Calculated properties

- Ba3Sr3As4P2 in P-62m: r²SCAN and r²SCAN+rVV10 refractive index for light polarized perpendicular to the c axis 2.496, refractive index nc (E ∥ c) 2.983
- RhSeF in P3m1: r2SCAN refractive index for light polarized perpendicular to the c axis 3.423, refractive index nc (E ∥ c) 2.158
- Ca2MnAs2 in Cmc21: r²SCAN and PBEsol+U C11 104 GPa, C12 37.2 GPa, C13 32.8 GPa, C22 85.0 GPa, C23 33.9 GPa, C33 68.8 GPa
- MgAlON in Pca21, electrons: r²SCAN + spin-orbit coupling thermopower S with 1e+18 carriers/cm³ at 900 K -497 μV/K, thermopower S with 1e+19 carriers/cm³ at 900 K -301 μV/K, thermopower S with 1e+20 carriers/cm³ at 900 K -128 μV/K
- ZnSnP2O7 in P-1: r2SCAN vibrational Helmholtz free energy at 50 K 86 meV per atom, vibrational Helmholtz free energy at 100 K 84 meV per atom, vibrational Helmholtz free energy at 200 K 73 meV per atom, vibrational Helmholtz free energy at 298 K 56 meV per atom, vibrational Helmholtz free energy at 600 K -28 meV per atom, vibrational Helmholtz free energy at 1000 K -192 meV per atom
- RbSb2 in C2/m, absolute temperature 300 K: r²SCAN+rVV10 100 × F_cubic/F_harmonic at classical thermal displacements 21, four-phonon scattering as a percentage of all scattering of heat-carrying phonons 20, percentage contribution of tunneling to thermal conductivity 7
- NiMnTi2O6 in R3: r²SCAN+U and HSE06 ε(0) 19.4
- TaVO4 in P2/c, absolute temperature 300 K: r²SCAN+U κL ∥ a (within one 100 nm grain) 7.1 W/mK, single-grain lattice thermal conductivity κl (b axis, 100 nm grain) 5.5 W/mK, lattice contribution to the thermal conductivity along c within one grain of size 100 nm 9.0 W/mK